DFT results

When the reaction Si-O + H2O → Si-OH + H-O of one molecule with one Si-O bond in amorphous-phase Y2Si2O7 (at one 1.62 Å bond chosen for a low-energy saddle point, where the Si under attack has 4 O neighbours and the leaving O has 1 Si and 2 Y, its other bonds lying at 94° and 126° to this one) is calculated with PBE0-D3(BJ) on r²SCAN+rVV10 geometries (remark: a learned potential made the glass), the calculated gap of the cell at Γ (before the molecule comes) is 6.71 eV and the calculated gap of the cell at Γ (with the molecule beside it, before it reacts) is 6.73 eV. When the reaction Si-O + H2 → Si-H + H-O of one molecule with one Si-O bond in organosilicate glass (SiCOH) with CH2 as a quarter of its bridges (modelled as Si32C16O48H32) (at one 1.63 Å bond picked for a low transition state, with the attacked Si bonded to 3 O and 1 C, and the leaving O to 2 Si at an angle of 138° to the bond) is calculated with PBE0-D3(BJ) on r²SCAN+rVV10 geometries (remark: the glass is a bond-switching model), the calculated gap of the cell at Γ (before the molecule comes) is 7.13 eV, the calculated gap of the cell at Γ (with the molecule beside it, before it reacts) is 7.22 eV, the calculated gap of the cell at Γ (at the transition state) is 7.00 eV and the calculated gap of the cell at Γ (in the product) is 7.17 eV. When the reaction Si-O + H2O → Si-OH + H-O of one molecule with one Si-O bond in hydrogen-free a-SiOC containing 9 at.% carbon (Si42C10O64 cell) (breaking one 1.67 Å bond, chosen for its low saddle-point energy, between an attacked Si with 4 O ligands and a leaving O linking 2 Si at an angle of 133°) is calculated with PBE0-D3(BJ) on r²SCAN+rVV10 geometries (remark: the glass is a bond-switching model), the calculated gap of the cell at Γ (before the molecule comes) is 6.71 eV, the calculated gap of the cell at Γ (with the molecule beside it, before it reacts) is 6.34 eV, the calculated gap of the cell at Γ (at the transition state) is 6.78 eV and the calculated gap of the cell at Γ (in the product) is 6.84 eV. We ran r²SCAN+rVV10 on the reaction Ga-O + HF → Ga-F + H-O of one molecule with one Ga-O bond in amorphous-phase InGaZnO4 (at a representative 1.9 Å Ga–O bond, attacked Ga coordinated by 5 O, leaving O by 1 Ga and 3 In at 95°, 97° and 134° to the bond) (remark: a learned potential made the glass) and found that its calculated gap of the cell at Γ (before the molecule comes) is 1.43 eV. When the reaction Si-CH3 + HF → Si-F + CH4 of one molecule with one Si-CH3 bond in porous organosilicate glass (SiCOH) with two methyl groups to three Si (modelled as Si27C18O45H54) (at one 1.84 Å bond picked as typical, with the attacked Si bonded to 3 O and 1 C, and the leaving C to 3 H and 1 Si at angles of 111°, 111° and 111° to the bond) is calculated with PBE0-D3(BJ) on r²SCAN+rVV10 geometries (remark: the glass is a bond-switching model), the calculated gap of the cell at Γ (before the molecule comes) is 7.82 eV, the calculated gap of the cell at Γ (with the molecule beside it, before it reacts) is 7.90 eV, the calculated gap of the cell at Γ (at the transition state) is 7.76 eV and the calculated gap of the cell at Γ (in the product) is 7.83 eV. We ran PBE0-D3(BJ) on r²SCAN+rVV10 geometries on the reaction Si-O + HCl → Si-Cl + H-O of one molecule with one Si-O bond in amorphous Si2N2O (at one 1.6 Å bond picked as typical, with the attacked Si bonded to 3 O and 1 N, and the leaving O to 2 Si at an angle of 145° to the bond) (remark: a learned potential made the glass) and found that its calculated gap of the cell at Γ (before the molecule comes) is 4.96 eV and its calculated gap of the cell at Γ (with the molecule beside it, before it reacts) is 4.96 eV. When the reaction B-O + HF → B-F + H-O of one molecule with one B-O bond in borophosphosilicate glass with a 3:2:14 molar ratio of boron to phosphorus to silicon (model composition Si28B6P4O75) (one reaction site chosen for a low transition state: 1.37 Å bond, attacked B 3-fold coordinated by O, leaving O linked to 1 B and 1 Si at 127° from the bond) is calculated with PBE0-D3(BJ) on r²SCAN+rVV10 geometries (remark: the glass is a bond-switching model), the calculated gap of the cell at Γ (before the molecule comes) is 7.81 eV, the calculated gap of the cell at Γ (with the molecule beside it, before it reacts) is 7.78 eV, the calculated gap of the cell at Γ (at the transition state) is 7.79 eV and the calculated gap of the cell at Γ (in the product) is 7.80 eV. We ran r²SCAN+rVV10 on the reaction Si-O + HF → Si-F + H-O of one molecule with one Si-O bond in amorphous Si40O70 cell representing SiOₓ at x = 1.75 (single typical site: bond length 1.62 Å, Si under attack with 4 O neighbors, departing O with 2 Si neighbors and a bond angle of 135°) (remark: the glass is a bond-switching model; the attacked bond doesn't fully break; a higher saddle may lie on the way) and found that its calculated gap of the cell at Γ (at the transition state) is 5.03 eV. We ran PBE0-D3(BJ) on r²SCAN+rVV10 geometries on the reaction Hf-O + HF → Hf-F + H-O of one molecule with one Hf-O bond in amorphous-phase Hf2Si2O5N2 (one bond chosen for product stability, 1.96 Å long, coordination 6 O at the attacked Hf and 2 Hf at the leaving O, angle at that O 147°) (remark: a learned potential made the glass) and found that its calculated gap of the cell at Γ (before the molecule comes) is 4.85 eV. When the reaction Si-Si + HF → Si-F + H-Si of one molecule with one Si-Si bond in Si52N56H16 model of Si-rich a-SiN:H with 13% hydrogen content (single site chosen for a low-energy TS: bond length 2.6 Å, Si under attack bound to 2 N and 2 Si, departing Si bound to 1 N and 3 Si with angles of 109°, 112° and 126° to that bond) is calculated with PBE0-D3(BJ) on r²SCAN+rVV10 geometries (remark: the glass is a bond-switching model), the calculated gap of the cell at Γ (before the molecule comes) is 4.08 eV, the calculated gap of the cell at Γ (with the molecule beside it, before it reacts) is 4.07 eV, the calculated gap of the cell at Γ (at the transition state) is 4.00 eV and the calculated gap of the cell at Γ (in the product) is 4.23 eV. We ran PBE0-D3(BJ) on r²SCAN+rVV10 geometries on the reaction Al-O + H2O → Al-OH + H-O of one molecule with one Al-O bond in amorphous-phase Al3O3N (one typical site, r(Al–O) = 1.72 Å, CN of attacked Al = 3 O + 1 N, CN of leaving O = 3 Al, θ(Al–O–Al) = 109°, 144° from the reacting bond) (remark: a learned potential made the glass) and found that its calculated gap of the cell at Γ (before the molecule comes) is 5.47 eV and its calculated gap of the cell at Γ (with the molecule beside it, before it reacts) is 5.53 eV. When the reaction Si-CH3 + H2 → Si-H + CH4 of one molecule with one Si-CH3 bond in amorphous carbon-doped silicon oxide (SiCOH) with a methyl/Si molar ratio of unity (represented by Si22C22O33H66) (for one 1.85 Å Si–C bond selected for low transition-state energy, attacked Si coordinated by 2 O and 2 C, leaving C by 3 H and 1 Si, at 111°, 111° and 113° to the breaking bond) is calculated with PBE0-D3(BJ) on r²SCAN+rVV10 geometries (remark: the glass is a bond-switching model), the calculated gap of the cell at Γ (before the molecule comes) is 7.66 eV, the calculated gap of the cell at Γ (with the molecule beside it, before it reacts) is 7.77 eV, the calculated gap of the cell at Γ (at the transition state) is 6.36 eV and the calculated gap of the cell at Γ (in the product) is 7.74 eV. We ran PBE0-D3(BJ) on r²SCAN+rVV10 geometries on the reaction Si-O + NH3 → Si-NH2 + H-O of one molecule with one Si-O bond in amorphous-phase Al2SiO5 (Si–O scission at a site chosen as representative, 1.61 Å bond, target Si bound to 4 O, leaving-group O shared by 1 Si and 1 Al with a bridging angle of 150°) (remark: a learned potential made the glass; the highest of 2 saddles; the attacked bond doesn't fully break; a higher saddle may lie on the way) and found that its calculated gap of the cell at Γ (at the transition state) is 6.21 eV. We ran PBE0-D3(BJ) on r²SCAN+rVV10 geometries on the reaction Ti-O + H2 → Ti-H + H-O of one molecule with one Ti-O bond in amorphous-phase TiO2 (breaking one 1.83 Å bond, chosen for its low saddle-point energy, between an attacked Ti with 6 O ligands and a leaving O linking 2 Ti at an angle of 146°) (remark: a learned potential made the glass) and found that its calculated gap of the cell at Γ (before the molecule comes) is 4.96 eV and its calculated gap of the cell at Γ (with the molecule beside it, before it reacts) is 4.94 eV. When the reaction Si-O + NH3 → Si-NH2 + H-O of one molecule with one Si-O bond in fluorosilicate glass (SiOF) with 7% F (modelled as Si36F8O68) (at one 1.63 Å bond picked for a low transition state and for a low product, with the attacked Si bonded to 4 O, and the leaving O to 2 Si at an angle of 123° to the bond) is calculated with PBE0-D3(BJ) on r²SCAN+rVV10 geometries (remark: the glass is a bond-switching model), the calculated gap of the cell at Γ (before the molecule comes) is 8.41 eV, the calculated gap of the cell at Γ (with the molecule beside it, before it reacts) is 7.93 eV, the calculated gap of the cell at Γ (at the transition state) is 7.19 eV and the calculated gap of the cell at Γ (in the product) is 7.56 eV. We ran PBE0-D3(BJ) on r²SCAN+rVV10 geometries on the reaction Si-H + H2 → Si-H + H2 of one molecule with one Si-H bond in hydrogenated amorphous silicon carbonitride (SiCN:H) with 39% H (modelled as Si36N22C28H54) (at one 1.49 Å bond picked as typical, with the attacked Si bonded to 1 H, 1 N and 2 C, and the leaving H to 1 Si) (remark: the glass is a bond-switching model) and found that its calculated gap of the cell at Γ (before the molecule comes) is 5.67 eV, its calculated gap of the cell at Γ (with the molecule beside it, before it reacts) is 5.66 eV, its calculated gap of the cell at Γ (at the transition state) is 5.54 eV and its calculated gap of the cell at Γ (in the product) is 5.67 eV. We ran r²SCAN+rVV10 on the reaction Al-O + H2S → Al-SH + H-O of one molecule with one Al-O bond in amorphous-phase Al2O3 (for one 1.77 Å Al–O bond chosen for its low-energy transition state, attacked Al coordinated by 4 O, leaving O by 3 Al, Al–O–Al angles 91° and 138° to that bond) (remark: a learned potential made the glass; the attacked bond doesn't fully break) and found that its calculated gap of the cell at Γ (at the transition state) is 4.39 eV and its calculated gap of the cell at Γ (in the product) is 4.15 eV. When the reaction Si-N + HCl → Si-Cl + H-N of one molecule with one Si-N bond in amorphous-phase Si3N4 (for one 1.74 Å Si–N bond chosen for its low-energy transition state, attacked Si coordinated by 4 N, leaving N by 3 Si, Si–N–Si angles 91° and 124° to that bond) is calculated with PBE0-D3(BJ) on r²SCAN+rVV10 geometries (remark: a learned potential made the glass; the molecule falls apart with no barrier; the attacked bond doesn't fully break), the calculated gap of the cell at Γ (in the product) is 5.14 eV. We ran r²SCAN+rVV10 on the reaction Si-CH3 + H2 → Si-H + CH4 of one molecule with one Si-CH3 bond in organosilicate glass (SiCOH) with one methyl group to three Si (modelled as Si30C10O55H30) (at one 1.83 Å bond picked as typical, with the attacked Si bonded to 3 O and 1 C, and the leaving C to 3 H and 1 Si at angles of 109°, 111° and 113° to the bond) (remark: the glass is a bond-switching model) and found that its calculated gap of the cell at Γ (before the molecule comes) is 6.27 eV, its calculated gap of the cell at Γ (with the molecule beside it, before it reacts) is 6.35 eV, its calculated gap of the cell at Γ (at the transition state) is 4.94 eV and its calculated gap of the cell at Γ (in the product) is 6.29 eV. We ran PBE0-D3(BJ) on r²SCAN+rVV10 geometries on the reaction Si-CH3 + H2 → Si-H + CH4 of one molecule with one Si-CH3 bond in hydrogenated amorphous silicon carbide (SiC:H) with 42% H (modelled as Si40C44H60) (at one 1.88 Å bond picked as typical, with the attacked Si bonded to 4 C, and the leaving C to 3 H and 1 Si at angles of 106°, 108° and 120° to the bond) (remark: the glass is a bond-switching model) and found that its calculated gap of the cell at Γ (before the molecule comes) is 4.47 eV, its calculated gap of the cell at Γ (with the molecule beside it, before it reacts) is 4.47 eV, its calculated gap of the cell at Γ (at the transition state) is 4.44 eV and its calculated gap of the cell at Γ (in the product) is 4.46 eV. We ran PBE0-D3(BJ) on r²SCAN+rVV10 geometries on the reaction Si-O + H2O → Si-OH + H-O of one molecule with one Si-O bond in amorphous-phase MgSiO3 (single typical site: bond length 1.62 Å, Si under attack with 4 O neighbors, departing O with 2 Si neighbors and a bond angle of 122°) (remark: a learned potential made the glass; the highest of 2 saddles; the attacked bond doesn't fully break) and found that its calculated gap of the cell at Γ (at the transition state) is 6.23 eV. We ran PBE0-D3(BJ) on r²SCAN+rVV10 geometries on the reaction Si-H + H2S → Si-SH + H2 of one molecule with one Si-H bond in hydrogenated amorphous silicon nitride (SiN:H) with 20% H (modelled as Si44N62H26) (at one 1.48 Å bond picked as typical, with the attacked Si bonded to 2 H and 2 N, and the leaving H to 1 Si) (remark: the glass is a bond-switching model) and found that its calculated gap of the cell at Γ (before the molecule comes) is 5.71 eV, its calculated gap of the cell at Γ (with the molecule beside it, before it reacts) is 5.66 eV, its calculated gap of the cell at Γ (at the transition state) is 5.27 eV and its calculated gap of the cell at Γ (in the product) is 5.27 eV. When the reaction Si-O + HF → Si-F + H-O of one molecule with one Si-O bond in amorphous Zn2SiO4 (at one 1.65 Å bond picked as typical, with the attacked Si bonded to 4 O, and the leaving O to 1 Si and 2 Zn at angles of 117° and 134° to the bond) is calculated with PBE0-D3(BJ) on r²SCAN+rVV10 geometries (remark: a learned potential made the glass; the highest of 3 saddles), the calculated gap of the cell at Γ (at the transition state) is 4.80 eV. We ran r²SCAN+rVV10 on the reaction Si-C + H2O → Si-OH + H-C of one molecule with one Si-C bond in amorphous SiBCN containing 8 atomic percent hydrogen (modeled as Si28B24N54C8H10) (attack on Si bonded to 3 N and 1 C, at one 1.82 Å bond chosen for a low-energy TS, the leaving C linked to 1 B and 2 Si with angles of 106° and 133° to that bond) (remark: the glass is a bond-switching model; this glass's gap and easiest reactions may be those of defects; the attacked bond doesn't fully break) and found that its calculated gap of the cell at Γ (at the transition state) is 2.70 eV and its calculated gap of the cell at Γ (in the product) is 2.69 eV. When the reaction Si-N + NH3 → Si-NH2 + H-N of one molecule with one Si-N bond in amorphous Si4O5N2 (at one 1.71 Å bond picked as typical, with the attacked Si bonded to 4 N, and the leaving N to 3 Si at angles of 113° and 129° to the bond) is calculated with PBE0-D3(BJ) on r²SCAN+rVV10 geometries (remark: a learned potential made the glass; the attacked bond doesn't fully break), the calculated gap of the cell at Γ (at the transition state) is 6.29 eV and the calculated gap of the cell at Γ (in the product) is 6.04 eV. We ran PBE0-D3(BJ) on r²SCAN+rVV10 geometries on the reaction Zr-O + HF → Zr-F + H-O of one molecule with one Zr-O bond in amorphous Zr2Al2O7 (at one 2.22 Å bond picked for a low product, with the attacked Zr bonded to 7 O, and the leaving O to 3 Zr at angles of 87° and 104° to the bond) (remark: a learned potential made the glass) and found that its calculated gap of the cell at Γ (before the molecule comes) is 6.20 eV. When the reaction Ge-O + HF → Ge-F + H-O of one molecule with one Ge-O bond in amorphous-phase GeO2 (at one 1.76 Å bond picked as typical, with the attacked Ge bonded to O at 1.75, O at 1.76, O at 1.77 and O at 1.77 Å, and the leaving O to 2 Ge at an angle of 126° to the bond) is calculated with PBE0-D3(BJ) on r²SCAN+rVV10 geometries (remark: a learned potential made the glass; the attacked bond doesn't fully break), the calculated gap of the cell at Γ (at the transition state) is 5.69 eV and the calculated gap of the cell at Γ (in the product) is 5.51 eV. When the reaction Si-O + HF → Si-F + H-O of one molecule with one Si-O bond in densified glassy SiO2 (one bond chosen for product stability, 1.64 Å long, coordination 4 O at the attacked Si and 2 Si at the leaving O, angle at that O 123°) is calculated with r²SCAN+rVV10 (remark: the glass is a bond-switching model; a higher saddle may lie on the way), the calculated gap of the cell at Γ (at the transition state) is 6.16 eV. When the reaction Si-O + HBr → Si-Br + H-O of one molecule with one Si-O bond in phosphosilicate glass with one P to eight Si (modelled as Si32P4O74) (at one 1.61 Å bond picked as typical, with the attacked Si bonded to 4 O, and the leaving O to 2 Si at an angle of 158° to the bond) is calculated with PBE0-D3(BJ) on r²SCAN+rVV10 geometries (remark: the glass is a bond-switching model), the calculated gap of the cell at Γ (before the molecule comes) is 7.79 eV, the calculated gap of the cell at Γ (with the molecule beside it, before it reacts) is 7.23 eV, the calculated gap of the cell at Γ (at the transition state) is 6.44 eV and the calculated gap of the cell at Γ (in the product) is 7.37 eV. When the reaction Hf-O + HF → Hf-F + H-O of one molecule with one Hf-O bond in amorphous HfAl2O5 (at one 2.01 Å bond picked for a low transition state, with the attacked Hf bonded to 6 O, and the leaving O to 2 Al and 1 Hf at angles of 107° and 136° to the bond) is calculated with PBE0-D3(BJ) on r²SCAN+rVV10 geometries (remark: a learned potential made the glass; the molecule falls apart with no barrier; the attacked bond doesn't fully break), the calculated gap of the cell at Γ (in the product) is 6.45 eV. We ran PBE0-D3(BJ) on r²SCAN+rVV10 geometries on the reaction Si-C + HF → Si-F + H-C of one molecule with one Si-C bond in amorphous SiOCN with 11% H (modelled as Si40O40N18C10H14) (at one 1.84 Å bond picked as typical, with the attacked Si bonded to 1 O and 3 C, and the leaving C to 2 H and 2 Si at angles of 105°, 109° and 114° to the bond) (remark: the glass is a bond-switching model) and found that its calculated gap of the cell at Γ (before the molecule comes) is 6.46 eV, its calculated gap of the cell at Γ (with the molecule beside it, before it reacts) is 6.53 eV, its calculated gap of the cell at Γ (at the transition state) is 6.47 eV and its calculated gap of the cell at Γ (in the product) is 6.47 eV. When the reaction La-O + HF → La-F + H-O of one molecule with one La-O bond in amorphous-phase LaAlO3 (single site chosen for a low-energy product: bond length 2.22 Å, La under attack bound to 6 O, departing O bound to 3 La with angles of 118° and 127° to that bond) is calculated with PBE0-D3(BJ) on r²SCAN+rVV10 geometries (remark: a learned potential made the glass; the molecule falls apart with no barrier; the attacked bond doesn't fully break), the calculated gap of the cell at Γ (in the product) is 6.15 eV.